DFT results

MACE-MPA-0 (machine-learned potential) run on B19 VPt in Pmma, -0.8% uniaxial strain along [010] finished: frequency of the lowest Γ-point optical mode (negative values denote imaginary frequencies) = 75.94 1/cm
GGA-PBEsol run on Ba₄Au in Pm3̄m finished: frequency of the lowest Γ-point optical mode (negative values denote imaginary frequencies) = 35.82 1/cm
GGA-PBEsol run on Ba₂Ag₅LaSe₅S in Cm, -0.5% biaxial strain parallel to (010) finished: frequency of the lowest Γ-point optical mode (negative values denote imaginary frequencies) = 34.67 1/cm
PET-OMAD-S (machine-learned potential) run on Y₆P₃TeS₂ in C2/m, strained +1.12% in shear between [100] and [010] finished: frequency of the lowest Γ-point optical mode (negative values denote imaginary frequencies) = 96.94 1/cm